DFT results

- reaction Cu(hfac)(vtms)* + H* → Cu(vtms)* + Hhfac* on Cu(111), Hhfac: hexafluoroacetylacetone (enol), hfac: hexafluoroacetylacetonate, vtms: vinyltrimethylsilane, SiC5H12: rev-vdW-DF2 (remark: the saddle is only one stage's, and another may be higher; DFT didn't follow the whole path) d(Cu–O) at the transition state for the bond being cleaved 2.01 Å, O–H distance in the transition state, forming bond 1.31 Å, modulus of the imaginary harmonic frequency of the transition structure on a rigid slab 1270 cm^-1, net charge on the adsorbate at the saddle point (Bader partitioning) -0.15 e, ZPE correction to E_a,fwd -0.09 eV